Computed values

| formula | symmetry | functional | remark | result |
|---|---|---|---|---|
| trigonal Te(101̄0)/cubic KHgF₃(100) interface | - | r2SCAN+rVV10 with HSE06 band edges | - | valence band lineup (film measured from the substrate) 1.96 eV; conduction band lineup (film measured from the substrate) 0.203 eV |
| tetragonal Ba₂OTe(001) covered by face-centered cubic Pt(111), lattice match 2 | - | r2SCAN+rVV10 | - | shortest interfacial contact distance 2.72 Å; interfacial dipole energy 3.20 eV |
| AgTaO₃–BaSnO₃ heterointerface (substrate: PrScO₃(001)) | - | a dielectric-dependent hybrid + SOC | this method failed a lab check: barrier for electrons | conduction band lineup (second layer measured from the first layer) -0.725 eV |
| InOCl/arsenene heterobilayer | - | r2SCAN+rVV10 with HSE06 band edges | this method failed a lab check: barrier for holes | valence band lineup (bottom layer measured from the top layer) 2.98 eV |
| Ge–Ge₀.₈₇₅Si₀.₁₂₅ heterointerface (substrate: Si₀.₀₃Ge₀.₉₇(001)) | - | HSE06 + SOC | - | conduction band lineup (second layer measured from the first layer) 0.0178 eV; valence band lineup (first layer measured from the second layer) 0.0904 eV; calculated band gap Eg of the first layer 0.715 eV; calculated band gap Eg of the second layer 0.823 eV |
| Pm-3m MgAg(100) on I-42m Cu2WS4(001) | - | r2SCAN+rVV10 | - | shortest interfacial contact distance 2.48 Å; interfacial dipole energy -0.995 eV |
| BAs(110)–TiSi interface | - | r²SCAN | - | interface energy per unit area -0.0204 J m-2 |
| Zr₂Ge₂SbTe | P4mm, no. 99 | r2SCAN+rVV10 | - | formation enthalpy -0.79 eV/atom |
| I4/mmm ZrAl3(101) on P-1 Mg2V2O7(001) | - | r2SCAN+rVV10 | this method failed a lab check: work of separation | work per unit area to separate the interface into two free surfaces 1.67 J m-2 |
| tetragonal Nb₅Se₄(100) covered by cubic ScPd₃(110) | - | r2SCAN+rVV10 | - | work per unit area to separate the interface into two free surfaces 1.54 J m-2; shortest interfacial contact distance 2.46 Å; interfacial contact potential 0.182 eV |
| tetragonal Mo₂B(001) covered by bct In(101) | - | r2SCAN+rVV10 | - | work per unit area to separate the interface into two free surfaces 2.84 J m-2; shortest interfacial contact distance 2.84 Å; interfacial contact potential -0.940 eV |
| trigonal Sc₂C(0001) covered by face-centered cubic Al(111) | - | r2SCAN+rVV10 | - | work per unit area to separate the interface into two free surfaces 2.44 J m-2; shortest interfacial contact distance 2.85 Å; interfacial contact potential -0.0323 eV |